scalar-relativistic CCSD(T) run on pair of neutral Li and Al atoms in vacuum, most stable electronic state found, E = 0 for the dissociated atoms (remark: not checked against measurements) finished: interaction energy (0.6 Å apart) = 88.72 eV, interaction energy (0.7 Å apart) = 54.02 eV, interaction energy (0.8 Å apart) = 34.34 eV, interaction energy (0.9 Å apart) = 22.89 eV, interaction energy (1 Å apart) = 15.97 eV, interaction energy (1.1 Å apart) = 11.54 eV
scalar-relativistic CCSD(T) run on pair of neutral Sb and Ir atoms in vacuum, most stable electronic state found, E = 0 for the dissociated atoms (remark: not checked against measurements; lacks spin-orbit coupling, which matters here) finished: interaction energy (1.1 Å apart) = 202.9 eV, interaction energy (1.2 Å apart) = 131.1 eV, interaction energy (1.3 Å apart) = 84.75 eV, interaction energy (1.4 Å apart) = 53.49 eV, interaction energy (1.5 Å apart) = 32.58 eV, interaction energy (1.6 Å apart) = 18.95 eV